DFT results

CaS₂O₃·6H₂O (space group P-1); r2SCAN+rVV10; calculated least direct gap 4.84 eV
β-rubidium oxalate; HSE06; calculated least direct gap 4.75 eV; density 3.25 g/cm³
K1 Na1 O3 Si1 (space group P31m); r²SCAN; calculated least direct gap 3.81 eV
LaIrH6 (space group R-3m); HSE06; calculated least direct gap 3.30 eV; calculated band gap with spin-orbit coupling 3.13 eV
Au1 Rb1 S3 (space group C2/c); HSE06; calculated least direct gap 1.42 eV
cesium hexafluorobismuthate (space group R-3); PBE0; calculated least direct gap 6.48 eV; density 4.61 g/cm³
B2 Be6 O9 (space group C2/c); r²SCAN; calculated least direct gap 6.52 eV
B1 Cd1 Cu1 S3 (space group Cc); HSEsol; calculated least direct gap 2.95 eV; density 4.64 g/cm³
Ac2 Hf1 S1 Se4 (space group Pbam); HSE06; calculated least direct gap 0.80 eV
As2 F3 Mn2 Ta1 (space group C2); HSE06; calculated least direct gap 1.51 eV
Ba1 Cs2 Ge4 (space group I4/mcm); HSE06; calculated least direct gap 0.23 eV
magnesiocoulsonite (MgV₂O₄); HSE06; calculated least direct gap 2.64 eV
K2BaO2 (space group P42/nmc); HSE06; calculated least direct gap 3.14 eV; density 3.43 g/cm³; energy above competing phases 74 meV/atom
Br1 Cl1 Sn1 (space group Amm2); HSE06; calculated least direct gap 3.46 eV; calculated band gap with spin-orbit coupling 3.27 eV
P2 Ra2 Sr1 (space group P-3m1); HSEsol; calculated least direct gap 1.09 eV; density 5.68 g/cm³; energy above competing phases 73 meV/atom
PbI2 (space group P21/c); HSE06; calculated least direct gap 2.88 eV [observed: PbI2 (2H, P-3m1): band gap = 2.53 eV]
B1 Ni1 O3 (space group R-3); PBE; calculated least direct gap 0.48 eV
BaSr(CO3)2 (space group P21/m); r²SCAN; calculated least direct gap 5.33 eV
vanadium monoxide (space group Cmcm); HSE06; calculated least direct gap 3.37 eV
calcium metagermanate (space group Cmcm); HSE06; calculated least direct gap 4.97 eV; density 3.69 g/cm³ [observed: CaGeO3 (perovskite, Pnma): density = 5.17 g/cm³]
cubic perovskite RbMgF3 (space group Pm-3m); r2SCAN0; calculated least direct gap 11.26 eV; density 4.22 g/cm³; energy above competing phases -16 meV/atom
K2 O4 Rb1 V1 (space group Cc); HSE06; calculated least direct gap 5.58 eV
rhombohedral perovskite lanthanum chromite; r²SCAN; calculated least direct gap 2.49 eV [observed: LaCrO3 (Pnma): band gap = 3.21 eV (powder)]
Cd1 H3 I2 N1 (space group Cm); HSE06; calculated least direct gap 3.20 eV
alpha-calcium pentafluoroaluminate (space group C2/c); HSE06; calculated least direct gap 9.63 eV
Cs1 La1 O2 (space group P6₃/mmc); HSE06; calculated least direct gap 4.30 eV; density 5.99 g/cm³; energy above competing phases -55 meV/atom
AlSeCl7 (space group R3m); HSE06; calculated least direct gap 3.84 eV
RbH2PO4 (space group P1); HSE06; calculated least direct gap 6.97 eV
F4 Rb1 Sc1 (space group P2₁/m); r2SCAN+rVV10; calculated least direct gap 6.74 eV
potassium trifluoroberyllate (space group P2₁2₁2₁); HSE06; calculated least direct gap 9.42 eV
LiSbO3 (space group C2/m); HSE06; calculated least direct gap 4.97 eV; density 5.05 g/cm³
AcCuMgS3 (space group Cmcm); HSEsol; calculated least direct gap 1.84 eV; density 5.51 g/cm³; energy above competing phases 167 meV/atom